1. tetragonal AlInAs2(100) [zincblende (110)] with a tetragonal niobium phosphide (101) overlayer: r2SCAN+rVV10 minimum distance across the interface d_min 2.28 Å, interfacial dipole shift 0.186 eV
2. trigonal lanthanum oxide (01-11) with a L21 Co2FeAl(111) overlayer, fit 2: r2SCAN+rVV10 minimum distance across the interface d_min 2.00 Å, interfacial dipole shift 1.81 eV
3. cubic barium fluoride (110) with a fcc copper(111) overlayer, fit 3: r2SCAN+rVV10 minimum distance across the interface d_min 2.32 Å, interfacial dipole shift 1.96 eV
4. tetragonal magnesium fluoride (100) with a hexagonal magnesium(10-11) overlayer, fit 2: r2SCAN+rVV10 minimum distance across the interface d_min 2.03 Å, interfacial dipole shift 0.0123 eV